Calculated properties

formula	symmetry	system	functional	remark	result
tetragonal Be2SnSiP4	I-4	+2% biaxial strain in the (001) plane	DFT-PBEsol	-	calculated smallest valence-to-conduction band gap at the same k-point 1.142 eV
tetragonal ZrRuCoP2	I-4m2	-	DFT-PBEsol	-	bulk modulus K 225 GPa
trigonal Mg3Mn3Se4Te2	P3m1	-	PBEsol+SOC	not the ground state	largest local spin magnetic moment μ_spin 4.331 μB; largest single-atom μ_orb (magnitude) 0.033 μB
SrRhGa6	P4/mmm	-	DFT-r2SCAN	-	density 6.610 g cm⁻³; mean distance to the closest neighbouring atom 2.622 angstrom; lattice parameter a 4.318 angstrom; c-axis length 8.204 angstrom; mean radius of the first coordination shell around the gallium site 2.764 angstrom